First-principles data

DFT (r2SCAN) gives the (10-11) surface of LaY2Ni9 in R-3m (ending in La over Ni and, on the other side, ending in Ni over Y) a surface energy averaged over both terminations of 1.70 J/m^2 and an isotropic part of the mean tensile surface stress of 2.7 N/m.

DFT (r2SCAN) gives a (11-1)-oriented Ba2SrWO6 surface in C2/m, no. 12 (outermost layer O, subsurface 2 Ba and, on the other side, outermost layer O, subsurface SrWO2) a surface energy averaged over both terminations of 0.86 J/m^2, an occupied surface-state energy relative to the VBM of 0.46 eV and an isotropic part of the mean tensile surface stress of 1.0 N/m.

r2SCAN+rVV10 gives a (001)-oriented ordered Mg0.25Cd0.5Zn0.25Te surface in I-4, no. 82 (outermost layer Mg (out of MgCd), subsurface 2 Te and, on the other side, outermost layer Cd (out of MgCd), subsurface 2 Te) a surface energy averaged over both terminations of 0.55 J/m^2, an occupied surface-state energy relative to the VBM of 0.48 eV and an isotropic part of the mean tensile surface stress of 0.0 N/m.

DFT (r2SCAN) predicts that a (001)-oriented EuNi2P4 surface in Fddd, no. 70 (outermost layer half a layer of Eu, subsurface 2 P) has a surface energy averaged over both terminations of 0.92 J/m^2 and an isotropic part of the mean tensile surface stress of -1.4 N/m.